Computed values

formula & symmetry & system & functional & remark & result \\
\hline
CMo$_2$N$_3$Ti$_2$ & P3m1 & $\mathrm{Sn_{Ti}}$ (next to 3 C and 3 N), substituted fraction x = 1/8 & LDA & doubtful: it includes the strain energy of another functional's geometry & substitutional energy 5.85 eV \\
As$_2$In$_6$N$_3$P & P3m1 & - & r²SCAN & - & density of states within about 0.4 eV of the Fermi energy 0.115 states/eV per atom \\
NbTe$_4$ & P4/mcc & (100) face, 19.5 Å thick layer & r²SCAN & - & mean nearest-neighbour distance 2.892 Å; extent of the slab's atomic coordinates along the surface normal 17.37 Å; minimum interatomic distance 2.855 Å \\
MgCd6Se6Te & R3m & neutral Te interstitial, 42-atom cell & r²SCAN & - & greatest distance moved by any host atom 1.065 Å \\
Br$_2$Cl$_3$Cs$_2$OW & Fmm2 & - & GGA-PBEsol & - & E$_{form}$ -1.59 eV per atom \\
Al$_8$CdMn$_3$Si & Cm & pair in the far arrangement & GGA-PBEsol & - & total spin moment per cell 3.941 μ_B; max. atomic spin moment m$_s$ 1.120 μ_B \\
BSe & Fmm2 & - & revTPSS & - & direction-averaged hole mass m$_h$ (harmonic mean) 0.753 m₀ \\
O$_3$SrTc & C2/m & (001) face, 8.2 Å thick layer & HSE06 & - & conduction band minimum below the vacuum level 3.39 eV \\